Calculated properties

Zr4InC2S in P-6m2, neutral S vacancy, 32-atom cell
functional: MS0
DOS near EF (about ±0.4 eV): 0.282 states/eV per atom

Ga₃La₂NiPt₄ in No. 115, neutral Ga vacancy (5-fold site), 30-atom simulation cell, with respect to the elemental phases
functional: optPBE-vdW
remark: doubtful: it includes the strain energy of another functional's geometry
energy of formation: 1.66 eV

B₂GeMg₂Rh₅ in No. 127, Ge-site Al, 1 in every 4 substituted
functional: PET-OMAD-S (machine-learned potential)
substitution energy E_sub: -0.68 eV

YPt4Ge in Pmma
functional: r²SCAN
DOS near EF (about ±0.4 eV): 0.334 states/eV per atom